compound	space group	case	functional	remark	result
hexagonal Be2Hf	#191	substitutional Sc impurity at the Hf site, 1 out of 12	r²SCAN+SOC	doubtful: it includes the strain energy of another functional's geometry	ΔE_sub 0.46 eV
monoclinic Na5H4F	#12	(110) facet, 9.5 Å thick layer	r²SCAN+D3(BJ)-ATM	-	surface formation energy 0.77 J m-2
trigonal BaRhTeO6	#149	-	DFT-r2SCAN	-	electronic density of states near the Fermi level (within about 0.2 eV) 0.508 states/eV per atom; DOS spin polarization near EF -99.86 %; maximum atom-resolved spin moment 0.536 μB
YCoAl5	P4/mmm	neutral Y vacancy, 28-atom cell, from the pure elements	DFT-r2SCAN	-	defect formation enthalpy ΔHf 3.03 eV
tetragonal Co4Ni5	#139	(100) facet, 14.7 Å thick layer	DFT (LDA)	-	electron work function 4.58 eV
trigonal LiBaAlF6	#149	(11-20) facet, 5.1 Å thick layer	vdW-DF-C09	-	computed energy gap 6.44 eV
Mg2Pd8Zn	Cmmm	Li substituting for Mg, 1 in 6	PET-OMat-S (machine-learned potential)	-	ΔE_sub 0.92 eV
orthorhombic WMoGe2Si2	#38	neutral Mo vacancy defect, pure-element reservoirs, 36-atom supercell	DFT-HSE06	doubtful: it includes the strain energy of another functional's geometry	defect formation enthalpy ΔHf 3.18 eV
monoclinic HCrO2	#7	-	BEEF-vdW	-	maximum atom-resolved spin moment 2.760 μB
monoclinic Na6MgSn2	#12	(010) facet, 10.9 Å thick layer	DFT (LDA)	-	electron work function 3.43 eV
cubic WRh3	#221	(111) facet, 11.0 Å thick layer	DFT-r2SCAN	-	electronic density of states near the Fermi level (within about 0.2 eV) 0.717 states/eV per atom
cubic Rh2CuSi	#225	substitutional Zn impurity at the Cu site, 1 out of 8	PBEsol+DMFT	-	largest local d moment surviving at long times in the paramagnet 0.034 μB; maximum equal-time d-shell moment 1.153 μB
Ag4TeO5	I4/m	(001) surface, 7.8 Å film	DFT-HSE06	-	computed minimum direct band gap 1.574 eV
TiCr2	Fd-3m	Na substituting for Ti, 1 in 8	r²SCAN+SOC	-	electronic density of states near the Fermi level (within about 0.4 eV) 0.880 states/eV per atom
hexagonal Cd3SSe2	#186	(10-10) facet, 3.7 Å thick layer	DFT-PBEsol	-	IP 5.59 eV
tetragonal VNbO4	#119	substitutional Sn impurity at the Nb site, 20% Sn doping	PBEsol+DMFT	-	largest local d moment surviving at long times in the paramagnet 1.894 μB; maximum equal-time d-shell moment 2.143 μB